First-principles data

Calculations on strontium lanthanum oxide (Sr₂La₂O₅) [Cmce] with derived from HSE06, and from the study of doping limits (r2SCAN, against HSE06's band edges) yield a span between the two doping limits of 2.80 eV.

With derived from HSE06, and from the study of doping limits (r2SCAN+rVV10, against HSE06's band edges), we obtain for potassium neodymium telluride (KNdTe₂) [R3̄m] a span between the two doping limits of 2.51 eV.

Calculations on wurtz-stannite AgCd₂GaS₄ with derived from HSE06, and from the study of doping limits (r2SCAN, against HSE06's band edges) yield a span between the two doping limits of 1.27 eV.

With derived from HSE06, and from the study of doping limits (r2SCAN, against HSE06's band edges), we obtain for O1 P1 Y1 Zn1 [R3̄m] a span between the two doping limits of 2.08 eV.